Simulation summary

tetragonal (P42/nmc) Hf0.5Zr0.5O2 with Ti on 18.8% of the cation sites (stress-free, one quasi-random Hf13Zr13Ti6O64 cell) was studied in r²SCAN+rVV10 (remark: this method missed its lab check; the tetragonal cell is distorted, and is tetragonal only on average; the cell is held, and may deform if free), where its orientationally averaged static dielectric constant, clamped cell equals 47.2, its smallest principal static relative permittivity, strain-clamped equals 20.3, its intermediate principal clamped static permittivity ε^S equals 37.1 and its maximum principal static dielectric constant, strain-clamped equals 84.3. Within r²SCAN+rVV10//rev-vdW-DF2, Al(C2H5)3 adsorbed on Al-terminated RuAl(100) precovered with 2.5 acac per nm² (1.61 nm² cell, acac: acetylacetonate) (remark: the same calculation in rev-vdW-DF2 missed its lab check on clean surfaces) is found to have an E_ads (negative if bound) of -1.46 eV. The reaction Ru(chd)(CO)3 → Ru(chd)(CO)2* + CO* (Ru(chd)(CO)3 = tricarbonyl(1,3-cyclohexadiene)ruthenium) at a full inhibitor layer of butanethiol (bound by BuSH → C4H9S* + ½ H2; 5.6 per nm²), less one molecule per cell, on bare TiN(100) (1.78 nm² cell, gas at 10 Pa) was studied in transition-state theory on r²SCAN+rVV10 (remark: not checked against measurements; an upper limit; from a constrained structure, not a true saddle; the final products' energy is unknown; the inhibitors move aside, over an unknown barrier; the reference layer relaxed to a lower form; the true top may be higher; with estimated vibrations), where its log10 of the net rate per site in s⁻¹ at 150 °C, ignoring competing reactions equals -25.3, its log10 of the net rate per site in s⁻¹ at 250 °C, ignoring competing reactions equals -21.0 and its log10 of the net rate per site in s⁻¹ at 350 °C, ignoring competing reactions equals -18.1. Within r²SCAN+rVV10, the reaction Y* + 3 F* + 2 HNMe2(g) → Y vacancy + YF(NMe2)2(g) + 2 HF(g) at a top Y atom (originally bonded to 8 F) on YF₃(010) (surface area of 1.66 nm² per cell) (remark: this method missed its lab check on which materials etch) is found to have an overall ΔE per removed atom of 9.42 eV. Within HSE06, wurtzite-type ZnO with magnesium substituted on 75% of the cation sites (unstressed, disorder represented by a single Mg₃₆Zn₁₂O₄₈ quasirandom cell) (remark: this method missed its lab check) is found to have a theoretical bandgap energy (counting any defect levels) of 4.31 eV. Within r²SCAN, interstitial nitrogen in 4H-SiC (4H polytype, charge 0, Cs symmetry, local vibrational mode: the 3rd highest of 4) is found to have a change in harmonic vibrational frequency on ¹⁵N labelling of the ¹⁴N atom of the defect of -25.8 1/cm. Within harmonic transition-state theory on rev-vdW-DF2, acac(ads) + NH₃(ads) → Hacac(ads) + NH₂(ads) on Ru(0001) (Hacac: acetylacetone (enol), acac: acetylacetonate) (remark: this method missed its lab check on barriers) is found to have a log10 kb (s⁻¹ per site, unit coverages) at 300 °C of 7.6. Within ωB97M-V/SMD//B3LYP-D4, the third intermediate in the aqueous cleavage of the Si-O bond of Si(NH2)3-OSiH3 (a cluster model of silicon oxynitride) by HF with H3O⁺ (3 further explicit waters, etchant at 1 mol/L, its parts already together, associative path; at this point: adduct) is found to have a WBI of the Si–O bond to the leaving group of 0.60, an intrinsic atomic orbital (IAO) charge on the Si center of 1.80 e, an IAO partial charge of the leaving oxygen atom of -1.03 e and a Wiberg index of the Si–F bond just formed of 0.49. Within RPBE//r²SCAN+rVV10, the reaction 1/2 Cl2(g) → Cl(surface) on Cl-covered Pd(110) at a coverage of 14.0 Cl atoms/nm², starting from the clean surface (surface area of 0.86 nm² per cell) (remark: r2SCAN+rVV10 missed its lab check; a rebuilt layer, which a real surface needn't reach; its electronic state is in doubt; r2SCAN+rVV10's magnetism here may be an artefact) is found to have an average reaction energy from zero to this coverage of -0.89 eV and a ΔEr averaged over the coverage interval starting at 9.3 nm⁻² and ending at this coverage of -0.64 eV. Within HSE06+rVV10 on r²SCAN+rVV10 geometries, one Co atom on unsupported monolayer h-BN with a four-atom pore (one N and its three neighbours missing) (adsorption site, 68-atom periodic sheet) is found to have a HOMO level, with the atom-side vacuum level as zero of -6.53 eV and a LUMO energy relative to the vacuum level on the atom's side of -4.68 eV. Within LAK on r²SCAN geometries, an O atom (bonded to 2 In, 1 Ga and 1 Zn; 3.59 Å from the defect) at an O vacancy (charge +2; the missing O was bonded to 2 In and 1 Zn; nearest metals Zn at 2.8 Å, In at 2.9 Å, Zn at 3.2 Å, In at 3.3 Å and Ga at 3.6 Å) in a-InGaZnO₄ at a low density of 5.53 g/cm³ (remark: such values missed their lab check; a learned potential made the glass) is found to have an electric quadrupole coupling constant C_Q of the O-17 nucleus of -2.67 MHz. perovskite BaTiO₃:Hf (3 Hf_Ti per 8 f.u.) (one quasi-random cell, stress-free, space group Cm, pseudocubic axes a ≤ b ≤ c, single domain at 0 K and fixed strain) was studied in PBEsol (remark: the same calculation in r2SCAN+rVV10 missed its lab check; the cell is polar, so this may be a frozen ferroelectric's response), where its orientationally averaged static dielectric constant equals 46.7, its total (electronic + ionic) dielectric constant along a equals 50.7, its εb(0) equals 44.7 and its static relative permittivity along the c axis equals 44.7.